| formula | symmetry | functional | lowest optical phonon at the zone centre (negative if imaginary) [cm⁻¹] |
|---|---|---|---|
| Ti3MoCu3 | R3m, no. 160 | EAM (force field) | 43.33 |